With HSE06 on r2SCAN geometries, we obtain for an O atom (bonded to 1 In, 1 Ga and 1 Zn; 3.21 Å from the defect) at an O vacancy holding one H (charge -1; as H on metal; the missing O was bonded to 1 In, 1 Ga and 2 Zn; nearest metals Ga at 1.9 Å, In at 2.2 Å, Zn at 2.2 Å, Zn at 2.7 Å and Zn at 3.6 Å) in amorphous InGaZnO4 (cooled at 270 K/ps) (remark: such values missed their lab check; a learned potential made the glass; it may ionize in a larger cell; metals trap two of the electrons, and in HSE06 such forms are almost never as stable as charge +1) an oxygen-17 quadrupolar coupling C_Q of -4.22 MHz.

Calculations on wurtzite Al0.67Sc0.33N containing 8.33 at.% boron relative to total cations ((0001) film, ε_xx = ε_yy = -2%, single SQS cell (Al28Sc16B4N48)) with r2SCAN+rVV10 (remark: not checked against measurements) yield a longitudinal bulk acoustic wave velocity along the c axis, open circuit of 8.54 km/s.

With HSE06 (partly with r2SCAN force constants) + T-matrix and Boltzmann transport, we obtain for substitutional Fe on the C site (FeC) in 4H-carborundum (4H structure, C(k) site, net charge +2, spin 2S = 2, Fe off-center after relaxation, free-carrier scattering omitted, 1E20 defects/cc, isotropic average) (remark: the same calculation in r2SCAN missed its lab check on dopants that give free carriers; the defect's scattering is probably a little low; leaves out scattering by the defect's spin or reorientation; may not be converged in the phonon mesh; from a small supercell, whose images affect the defect strongly) a lattice contribution to the thermal conductivity at 200 K of 274 W/m-K, a lattice contribution to the thermal conductivity at 400 K of 122 W/m-K and a lattice contribution to the thermal conductivity at 600 K of 84.9 W/m-K.

Calculations on LiLaGe2 (space group #62) (r2SCAN cell and atomic positions, with c > a > b) with HSE06 yield a ρ₀λ product along a (constant mean free path approximation) of 55.3 ×10⁻¹⁶ Ω m², a (ρ₀λ)_b, constant mean free path of 32.0 ×10⁻¹⁶ Ω m², a c-axis ρ₀λ figure of merit in the constant-mean-free-path approximation of 76.1 ×10⁻¹⁶ Ω m² and a resistivity-mean free path product ρλ in the constant-λ approximation (from the orientationally averaged conductivity) of 48.0 ×10⁻¹⁶ Ω m².

Calculations on In replacing Ru at the 1/3⟨11-20⟩(0001) edge dislocation in ruthenium metal (space group #194) (slip vector 1/3⟨11-20⟩, slip plane (0001), line sense along ⟨1-100⟩, linear defect density 1 per 9.3 Å) with PBEsol yield an In nearest-neighbour distance in bulk of 2.71 Å and a net charge on the indium atom from Löwdin population analysis, in the bulk of -0.66 e.

Calculations on substitutional B on the O site (BO) in ferroelectric LN (space group #161) with DD-RSH-CAM yield a closest boron–oxygen distance, charge state -1 of 1.37 Å, a Δr(B) from the lattice site, q = -1 of 1.62 Å, a closest boron–niobium distance, charge state -3 of 2.03 Å and a Δr(B) from the lattice site, q = -3 of 0.69 Å.

With rev-vdW-DF2, we obtain for a layer of SiCl adsorbed on the nickel/silicon-terminated (010) face of NiSi (indexed with b < a < c) (periodic surface cell of 1.16 square nanometres) (remark: lies above a mixture of thinner and denser layers in rev-vdW-DF2) a Φ at 3.5 adsorbates per nm² of 5.44 eV, an average QTAIM (Bader) charge per adsorbate at 3.5 nm⁻² of 0.13 e, a Φ at 5.2 adsorbates per nm² of 5.55 eV and an average QTAIM (Bader) charge per adsorbate at 5.2 nm⁻² of 0.14 e.

Calculations on 1,3-dimethylimidazol-2-ylidene adsorbed on hydroxylated α-Al2O3(0001), with 15.3 bridging OH per nm² (coverage 0.73 per nm², intact) with r2SCAN+rVV10 yield an adsorbate net charge from Bader analysis of 0.08 e and an adsorption-induced change in vacuum level, ΔE_vac of -0.57 eV.